Fe_Ga near the Al₂O₃/GaN(0001) interface, 3.4 Å inside GaN from interface 1, Al₂O₃/GaN on the (0001) Ga face by HISS (remark: one site in one model) -> 0/-1 trap level above the GaN valence band edge 2.74 eV
Ga DB (N_3 back-bonds) with added Cl near the SiO₂/GaN(11̄00) interface, 0.6 Å deep in GaN, measured from interface 1 by HSE06 hybrid DFT (remark: one site in one model; a lower structure may be missing; the passivant also bonds to other atoms; its depth differs with its charge; this method missed its lab check) -> +2/0 trap level above the GaN valence band edge 0.23 eV